| formula | symmetry | theory | band gap pressure coefficient [meV/GPa] | calculated slope of Eg versus the natural logarithm of volume [eV] | calculated hydrostatic deformation potential of the lowest direct gap (dE/d ln V) [eV] | bulk modulus −V(∂P/∂V) [GPa] |
|---|---|---|---|---|---|---|
| BiScO4 | P2/c | r2SCAN | 35.8 | -5.37 | -5.00 | 150 |